First-principles data

Crystal; System; Functional; Remark; Transition level above valence band of amorphous SiO2 (+1/0) [eV]; Transition level below conduction band of amorphous SiO2 (+1/0) [eV]
carbon at an interstitial site near the interface of nitrided SiO2 with the polar basal faces of 4H-SiC; 5.5 Å into the amorphous SiO2 from interface 1, the Si face, (0001), of 4H-SiC against nitrided SiO2, bonded to 1 O + 1 Si at charge +2, bonded to 1 O + 2 Si at charge -1; hybrid DFT (HSE06); "one site in one model; a metastable level; includes a wider rearrangement of the stack; this method missed its lab check"; 2.65; 4.83